Simulation summary

VW₆Mo (P4/mmm) was studied in r2SCAN, where its 3d orbital population per V atom (occupied states) equals 3.9, its occupied V 3d band centre relative to EF equals -1.98 eV, its 5d orbital population per W atom (occupied states) equals 4.9, its occupied W 5d band centre relative to EF equals -2.97 eV, its 4d orbital population per Mo atom (occupied states) equals 5.2 and its occupied Mo 4d band centre relative to EF equals -3.05 eV.
Within r2SCAN+U, Ca₃Cu₂O₄F₂ (I4/mmm) is found to have an electric field gradient Vzz at Cu of -5.41 ×10²¹ V/m², a copper electric field gradient (EFG) asymmetry parameter of 0.00, a magnitude of the Cu quadrupole coupling constant of 28.8 MHz, a highest ν_NQR(Cu) of 14.4 MHz, an electric field gradient Vzz at O of 9.66 ×10²¹ V/m² and an oxygen electric field gradient (EFG) asymmetry parameter of 0.38.
Within r2SCAN, Ca₂Ni₄ZnSn₃ (P4̄m2) is found to have a volume-normalized absorption cross section of a small nanosphere in water (400–700 nm) of 28 μm²/μm³ and a volume-normalized absorption cross section of a small nanosphere in water (700–1350 nm) of 6.2 μm²/μm³.
Within r2SCAN, LiSrGe₂ (Pnma) is found to have a D(EF) of 0.25 per eV per atom.
Sr₄Bi₂O₉ (P2₁/c) was studied in r2SCAN, where its electron density-of-states effective mass equals 0.99 m_0, its effective density of states at the conduction band edge at room temperature equals 2.5e+19 per cm³, its CB1–CB2 separation equals 0.00 eV, its mh equals 28 m_0, its density of states effective mass of holes equals 16 m_0 and its effective DOS Nv (T = 300 K) equals 1.6e+21 per cm³.
AgZrF₆ (P1̄) was studied in r2SCAN shifted to the HSE06 gap, where its refractive index in the long-wavelength limit equals 1.58, its electronic contribution to the dielectric constant equals 2.50, its n at 589 nm equals 1.62, its static electronic birefringence equals 0.122, its optical anisotropy Δn (589 nm) equals 0.152 and its Abbe number Vd equals 17.
Within r2SCAN shifted to the HSE06 gap, RbK₂Rh₃F₁₂ (R3̄m) is found to have a refractive index in the long-wavelength limit of 1.66, an electronic contribution to the dielectric constant of 2.76, a n at 589 nm of 1.71, a static electronic birefringence of 0.060, an optical anisotropy Δn (589 nm) of 0.100 and an Abbe number Vd of 16.
Nb₄GaC₂Sb (P6̄m2) was studied in r2SCAN, where its 2p orbital population per C atom (occupied states) equals 3.2, its occupied C 2p band centre relative to EF equals -4.68 eV, its 5s orbital population per Sb atom (occupied states) equals 1.5, its occupied Sb 5s band centre relative to EF equals -10.36 eV, its 5p orbital population per Sb atom (occupied states) equals 3.4 and its occupied Sb 5p band centre relative to EF equals -4.17 eV.